DFT results

formula, symmetry, theory, result
W2MoAl8, C2/m, r²SCAN, states at the Fermi level per eV per atom of its element (W 5d) 0.12; states at the Fermi level per eV per atom of its element (Mo 4d) 0.057; states at the Fermi level per eV per atom of its element (Al 3p) 0.022
Ba2GdNpO6, Fm-3m, r2SCAN+U, energy above hull 3 meV/atom; density 7.50 g/cm³